Simulation summary

Compound; Symmetry; System; Method; Remark; Result
CaGa2SiO6; Cc; -; SCAN; doubtful: it includes the strain energy of another functional's geometry; E_form -2.68 eV/atom
C6H4ClNO; P21; at 0.5 GPa; r²SCAN+D3(BJ); -; V/N 10.7 Å³/atom